Formula & System & Method & Remark & net areal density of Ru atoms added per cycle at 400 °C [atoms/nm²] \\
\hline
thermal atomic layer deposition of Ru on Ru(0001) using Ru(hfac)2(CO)$_2$ followed by Al(CH$_3$)$_3$ & doses: 10 Pa for 2 s then 100 Pa for 10 s, with 5 s purges, hfac: hexafluoroacetylacetonate & a mean-field microkinetic model on r2SCAN+rVV10//rev-vdW-DF2 (worse than guessing on published processes) & this model missed its lab check; the model has no sink for the precursor's carbon, so any that stays limits growth; the cycles deposit an excess of the co-reactant's metal, with solid C favoured; the co-reactant alone keeps depositing its own metal & 0.00 \\